We ran r²SCAN+rVV10 on an O atom (bonded to C, and to Cu of the surface; accepting an H bond from O) of intact adsorbed acetylacetone (enol) on pristine Cu(100) (adsorbed at an areal density of 0.99/nm²) and found that its bonded O–C distance is 1.32 angstrom, its O–Cu bond length to the surface is 2.00 angstrom, its H···acceptor distance of the hydrogen bond accepted from O is 1.59 angstrom and its perpendicular height above the outermost heavy atom of the adsorbate-free substrate is 2.0 angstrom.
We ran rev-vdW-DF2 on RuCl2(CO)3 adsorbed on Al-terminated RuAl(100) precovered with 5.6 CH3 per nm² (1.07 nm² cell) (remark: the layer rearranges into a higher form than its reference, and a lower one may exist) and found that its net charge of the adsorbed species by Bader analysis is -1.79 e, its work function shift upon adsorption is 0.24 eV and its highest harmonic vibrational frequency of the adsorbate is 2051 cm⁻¹.
When interstitial H near the interface of pseudomorphic Al0.5Ga0.5N on GaN(0001) (5.1 Å into the GaN from interface 2, the N face, (000-1), of GaN against Al0.5Ga0.5N, bonded to 1 N at charge +1, bonded to 3 Ga at charge -1) is calculated with HISS (remark: one site in one model; its depth differs with its charge; the same calculation in HSE06 missed its lab check), the effective electron correlation energy, U_eff, of the defect in charge state 0 is -1.99 eV.
When the gas-phase protolysis Pt(acac)2 + (CH3)2NNH2 → Pt(CH3N(CH3)NH)(acac) + Hacac (Hacac: acetylacetone (enol), acac: acetylacetonate) is calculated with ωB97M-V//ωB97X-D3(BJ), the Eckart tunneling correction factor for the highest transition state at 100 °C is 1, the Eckart tunneling correction factor for the highest transition state at 200 °C is 1, the Eckart tunneling correction factor for the highest transition state at 300 °C is 1 and the Eckart tunneling correction factor for the highest transition state at 400 °C is 1.
We ran r²SCAN-D4//ωB97X-D3(BJ) on the gas-phase dissociative ionization e⁻ + Co(CO)(NO)(thf) → Co(CO)(thf)⁺ + NO + 2 e⁻ (thf: tetrahydrofuran) (remark: not checked against measurements; the double hybrid and the other functionals disagree) and found that its thermochemical threshold at 0 K is 8.32 eV.
When Pt on Al's site in YAl3N4 (space group Cm) (an ordered alloy, on the 2a site with 4 N neighbours at a mean 1.95 Å) is calculated with r²SCAN with HSE06 band edges, the zero-phonon line for hole capture in charge state -1 is 1.96 eV, the relaxation energy for hole capture in charge state -1 is 0.59 eV, the average phonon energy ⟨ħω⟩ for hole trapping at a defect of charge -1 is 47 meV, the ΔEb (classical, nonradiative hole capture, q = -1) is 0.81 eV and the emission FWHM at room temperature for hole capture in charge state -1 is 0.46 eV.
We ran LC-ωPBE on a Ga DB (As_2O back-bonded) near Al₂O₃/In₀.₅Ga₀.₅As(001) with cation termination (0.5 Å into the In0.5Ga0.5As from interface 1, the upper cation-terminated (001) face of In0.5Ga0.5As against Al2O3, total charge 0, reaction: Ga• + HCl → Ga-Cl + H) (remark: one path at one site in one model; not checked against measurements) and found that its reaction energy referenced to isolated reactants, with the products fully separated is 0.37 eV.
We ran LDA on SrZrO₃ (perovskite, 8 f.u.) with 1 Sc-for-Zr and 1 Ta-for-Zr substitutions (lowest-energy configuration found, zero stress, SG P1̄, pseudocubic a ≤ b ≤ c, single-domain, 0 K, strain held fixed) (remark: the same calculation in r2SCAN+rVV10 missed its lab check) and found that its smallest eigenvalue of the static dielectric tensor is 32.1, its second-largest principal static dielectric constant is 34.4 and its largest principal zero-frequency dielectric constant is 35.9.
When an O atom (bonded to 1 In and 3 Zn; 2.95 Å from the defect) at interstitial H (charge -1; as H on metal; nearest metals Zn at 1.7 Å, Zn at 1.7 Å, In at 3.2 Å, In at 3.2 Å and Zn at 3.5 Å) in amorphous In-Ga-Zn oxide (In:Ga:Zn = 2:1:2) is calculated with HSE06 on r²SCAN geometries (remark: such values missed their lab check; a learned potential made the glass; usually not the lowest form at this charge), the nuclear quadrupole coupling constant C_Q of ¹⁷O is 2.32 MHz.
We ran PBEsol on HSE06 geometries on Sb on Sn's site next to a vacancy of Sn in rutile SnO2 (space group P42/mnm) (charge -2, spin 1/2, about C1 symmetry) (remark: not fully relaxed) and found that its N↑ − N↓ summed over all O atoms is 1.02 electrons, its N↑ − N↓ summed over all Sb atoms is 0.00 electrons and its N↑ − N↓ summed over all Sn atoms is -0.02 electrons.
We ran HSE06-D3//r²SCAN+rVV10 on O₂ adsorbed on the bare a-HfO₂ surface (a = amorphous) (intact molecule, surface coverage 0.84 nm^-2) (remark: not checked against measurements; one small patch, and a learned potential made the glass) and found that its electronic adsorption energy ΔE_ads, exothermic negative is -0.26 eV.
When the reaction Y(OCH3)2* + CH3OH(g) → Y(OCH3)3* + H* (on O) at a top Y atom (originally bonded to 5 O) on clean Y₂O₃(111) slab with the bixbyite structure (1.94 nm² supercell) is calculated with ωB97M-V//r²SCAN+rVV10 (remark: not checked against measurements), the reaction energy of ligand uptake is -2.04 eV.
When the reaction O-H* + (O)2AlMe* → (O)3Al* + CH4 (later ligand exchange; following O-H* + AlMe3 → O-AlMe2* + CH4 and then O-H* + O-AlMe2* → (O)2AlMe* + CH4; the grafted Al is bonded to two O and one OH of the surface) on hydroxyl-covered α-Al₂O₃(0001) surface bearing 15.3 bridging OH groups nm⁻² (1.37 nm² supercell) is calculated with transition-state theory on ωB97M-V//r²SCAN+rVV10 (remark: r2SCAN+rVV10 missed its lab check on barriers), the log10 of the rate constant in s⁻¹ at 100 °C is -2.2, the log10 of the rate constant in s⁻¹ at 200 °C is 1.0, the log10 of the rate constant in s⁻¹ at 300 °C is 3.1 and the log10 of the rate constant in s⁻¹ at 400 °C is 4.6.
When a hafnium–phosphorus defect pair (Hf_Si–P_Si) in beta-silicon nitride (charge 0, spin 1/2, about C1 symmetry, nucleus: Si with 4 N at 1.73 to 1.74 Å, 4.61 Å from the atom with the most spin) is calculated with r²SCAN on HSE06 geometries (remark: this charge is never the stable one), the Voronoi atomic spin population ρ is 0.022 electrons.
We ran HSE06-D3(BJ)//r²SCAN+rVV10 with a ωB97M-V cluster correction on the etch step Cl2(g) → Cl (held as an anion, near the surface but with no covalent bond to it) + Cl (on the site's own Ge and its neighbour Si), with the surface's Ge-Si (the named bond) parted (the first reaction of Cl2 near the Ge-Si dimer bond of (*Si)2(*SiCl)GeCl) on Si₀.₅Ge₀.₅(100)-(2×1) slab with every dimer atom bonded to a single Cl (near the site: one Si atom starts bonded to Cl at 2.04, Ge at 2.38, Ge at 2.39, Ge at 2.46 Å, 1.22 nm² cell) (remark: not checked against measurements; one random arrangement of the alloy) and found that its adsorption energy before reaction (negative if bound) is -0.18 eV and its energy of reaction, separated reactants to product is 0.23 eV.
We ran r²SCAN+rVV10 on a single nickel adatom at a close-packed step of Ir(100) (remark: functionals disagree on its spin) and found that its adsorption energy difference between the foot of the step and the terrace (step minus terrace, negative if the step is favored) is -0.323 eV.
We ran r2SCAN on vacancy-compensated ZrO₂:Al (space group Pca21, 12.5 at.% Al on a cation basis, 3.12% of O sites empty, dopants filling neighboring cation planes ⊥ c in turn) (σ = 0, Zr₂₈Al₄O₆₂ simulation cell, monodomain, direction 1 = longest axis, direction 3 = +P defined from the fluorite structure) (remark: not checked against measurements; the polar phase is strongly distorted; uncertain, as one strain is very soft) and found that its 33 component of the piezoelectric strain tensor d is -1.3 pm/V, its 31 component of the piezoelectric strain tensor d is -6.6 pm/V, its 32 component of the piezoelectric strain tensor d is -2.8 pm/V, its 15 component of the piezoelectric strain tensor d is -7.2 pm/V and its 24 component of the piezoelectric strain tensor d is 16.9 pm/V.
When the reaction Ga(CF3COO)2* + F* → Ga vacancy + GaF(CF3COO)2(g) at a top Ga atom (originally bonded to 3 F and 2 O) on fluorinated β-Ga₂O₃(010) with 11.6 F/nm² (1.37 nm² supercell) is calculated with r²SCAN+rVV10 (remark: not checked against measurements; the surface is metastable, as it has a lower form), the energy to desorb the etch product is 5.99 eV.
We ran r²SCAN+rVV10 on a wurtzite-structured Ga₀.₆₇Sc₀.₃₃N(0001) thin film with zirconium-terminated ZrB₂(0001) top and bottom electrodes shorted together (8 cation planes thick, ordered alloy with zigzag chains of the rarer cation, AlB2-type ZrB2 strained to fit the film, single domain, planes counted from the interface that the polarization points away from) (remark: not checked against measurements; an interface reacted) and found that its layer-resolved out-of-plane cation–anion polar shift (cation layer 7) is 0.67 angstrom and its layer-resolved out-of-plane cation–anion polar shift (cation layer 8) is -1.42 angstrom.
We ran LAK on r²SCAN geometries on a Ga atom (neighbours O at 1.80, 1.83 and 1.90 Å; H at 1.69 Å; nearest metal Zn at 2.87 Å; 1.6 Å from the defect) at an O vacancy holding one H (charge +1; as H on metal; the missing O was bonded to 2 In, 1 Ga and 1 Zn; nearest metals Ga at 1.6 Å, Zn at 2.1 Å, In at 2.4 Å, In at 2.5 Å and Ga at 3.2 Å) in amorphous mixed oxide of indium, gallium and zinc in the atomic proportions 4:1:1 (remark: such values missed their lab check; a learned potential made the glass) and found that its ⁷¹Ga C_Q is 23.1 MHz and its asymmetry parameter of the nuclear quadrupole interaction is 0.75.
We ran r²SCAN+rVV10 on (Li, Y)-codoped ZnO in the rocksalt structure (16.7% and 16.7% of cation sites, respectively) (relaxed lattice parameters and positions (zero stress), one Zn₃₂Li₈Y₈O₄₈ SQS, no configurational averaging) and found that its mean Bader net atomic charge on zinc is 1.31 e, its mean Bader net atomic charge on yttrium is 2.16 e, its mean Bader net atomic charge on lithium is 0.90 e and its mean Bader net atomic charge on oxygen is -1.38 e.
When a chlorine–selenium defect pair (Cl_S–Se_S) in 2H-molybdenum disulfide (2H polytype, at the measured lattice, charge +1, atom: Mo with 4 S at 2.39 to 2.40 Å, 1 Cl at 2.46 Å and 1 Se at 2.52 Å, 2.5 Å from the defect) is calculated with PBEsol ΔSCF on r²SCAN geometries (remark: such values missed their lab check, which had only other elements), the EB(Mo 3d) − EB(Mo 3d, perfect crystal) is 0.51 eV.
When clean monoclinic ZrO₂(1̄11) substrate after SiF₂ adsorption (intact molecule, surface coverage 0.75 nm^-2) is calculated with r²SCAN+rVV10 (remark: electrons probably enter the slab's conduction band, so it's sensitive to the cell and method; a bond of the surface opens), the shortest F-Zr bond length between adsorbate and surface is 2.58 angstrom, the shortest Si-O bond length between adsorbate and surface is 1.58 angstrom and the largest Si-F bond length change, adsorbed minus free molecule is 0.029 angstrom.
We ran HSE06 on r²SCAN geometries on a Zn atom (bonded to 4 O; 3.28 Å from the defect) at interstitial H (charge -1; as H on metal; nearest metals Ga at 1.6 Å, Ga at 2.7 Å, Zn at 2.7 Å, Zn at 3.0 Å and Zn at 3.3 Å) in amorphous mixed oxide of indium, gallium and zinc in the atomic proportions 1:2:1 (remark: such values missed their lab check; a learned potential made the glass; usually not the lowest form at this charge) and found that its QCC C_Q for Zn-67 is 41.3 MHz.
When a magnesium–vacancy defect pair (Mg_Ga–V_Ga) in gallium nitride (total magnetization (μB): 1 for q = +1, 0 for q = 0) is calculated with DD-r²SCAN (remark: the carrier changes its orbital on the way; such barriers missed their lab check, and real ones can be far lower), the Eb,n (classical, CC diagram, q = +1 before capture) is 0.98 eV, the Marcus barrier for conduction-band electron capture by the +1 charge state is 1.08 eV and the non-radiative hole-capture barrier by Marcus theory, starting from charge state 0 is 0.19 eV.
We ran rev-vdW-DF2 on the reaction RuCl₂(CO)₃* + Si* → RuCl(CO)₃* + SiCl* on Ru(0001) precovered with 12.6 Si per nm² (supercell area of 1.59 nm²) (remark: the layer has a lower arrangement that the search missed; the barrier may be far too high, as the path may not begin at the reactant's lowest pose; the search may have missed a lower arrangement of the layer) and found that its transition-state Ru–Cl bond length for the bond being broken is 2.51 angstrom, its forming Cl-Si bond distance at the TS is 3.02 angstrom, its magnitude of the imaginary frequency at the transition state in the rigid-slab approximation is 24 cm⁻¹, its transition-state net Bader charge of the adsorbate is -1.19 e and its ZPE difference between transition state and initial state is -0.01 eV.
We ran PBEsol on perovskite SrTiO₃ with 1 Sr replaced by Ca and 1 Ti by Zr in a supercell of 8 formula units (one special quasirandom structure, stress-free, space group P1, pseudo-cubic axes ordered a ≤ b ≤ c) (remark: not checked against measurements; the perovskite cell's tilts and polarity may come from its cation order; the cell is polar, so this may be a frozen ferroelectric's response; omits the quantum motion that keeps real SrTiO3 non-polar; includes local shifts around the defects) and found that its P_ionic from formal oxidation states is 18.5 μC/cm2.
When an In atom (bonded to 5 O; 3.89 Å from the defect) at an O vacancy (charge +2; the missing O was bonded to 2 In and 2 Zn; nearest metals Zn at 2.4 Å, In at 2.6 Å, Zn at 2.6 Å, In at 2.7 Å and In at 3.3 Å) in amorphous mixed oxide of indium, gallium and zinc in the atomic proportions 5:1:3 is calculated with r2SCAN (remark: not checked against measurements; a learned potential made the glass; includes a lasting rearrangement of the glass; without the cell's charged background, about 0.2 eV higher per unit of positive charge; with the core hole its sign may differ), the initial-state In 1s core-level shift (CLS) from the mean In binding energy in the defect-free film is -0.11 eV and the In 1s binding energy shift in the initial-state approximation, relative to the same atom without the defect is -0.09 eV.
We ran r²SCAN ΔSCF on Mg on B's site next to Mg on B's site in h-BN (space group P63/mmc) (at the measured lattice, charge -2, atom: Mg with 3 N at 1.88 to 2.00 Å, part of the defect) (remark: such values missed their lab check, which had only other elements; the frozen core may make Mg's shifts 10 to 20% too large) and found that its Mg 2p BE shift referenced to the magnesium-on-boron defect with charge -1 is 0.26 eV, its initial-state term of ΔEB(Mg 2p) (reference: Mg on the B site, defect charge -1) is 0.18 eV and its Mg 2p XPS shift due to final-state effects (referenced to magnesium substituting for boron in the -1 charge state) is 0.08 eV.
We ran r²SCAN molecular dynamics on one impact of a neutral 25 eV Ne atom on bare Mo(110) surface (0 K slab, normal-incidence trajectory whose line lies 0.87 Å from one Mo at the top and 0.84 Å from another Mo 2.1 Å under the top) (remark: one trajectory, not a mean) and found that its kinetic energy of the scattered Ne is 14.16 eV, its fraction of incident energy retained by the reflected Ne is 56.6 %, its final polar angle of the scattered Ne atom relative to the surface normal is 39 ° and its angular deflection of the scattered neon from its initial direction is 141 °.
We ran RPBE on r²SCAN geometries on a silver dopant on a niobium site (Ag_Nb) in niobium disilicide (space group P6₂22) (chemical potentials bounded by the elemental phases or spontaneous vacancy formation, competing compounds not considered) (remark: not checked against measurements) and found that its solution energy of Ag under Nb-rich conditions, relative to bulk Ag is 3.71 eV and its solution energy of Ag under Si-rich conditions, relative to bulk Ag is 2.13 eV.
We ran r²SCAN + transition-state theory with r²SCAN vibrations on the Pd vacancy on Si-terminated MnP-type PdSi(011) (ideal cut, lowest-energy termination) (remark: this method missed its lab check on pure metals' adatoms; its lowest form is Si vacancy plus Si on Pd's site; a lower path may exist; this ideal face wouldn't be stable in equilibrium) and found that its base-10 logarithm of the defect diffusion coefficient (cm²/s) across [100] at 300 °C is -11.0, its base-10 logarithm of the surface mass-transport coefficient δD in cm³ s⁻¹ across [100] at 100 °C, stoichiometric material is -26.5, its base-10 logarithm of the surface mass-transport coefficient δD in cm³ s⁻¹ across [100] at 300 °C, stoichiometric material is -20.7 and its base-10 logarithm of the surface mass-transport coefficient δD in cm³ s⁻¹ across [100] at 400 °C, stoichiometric material is -19.1.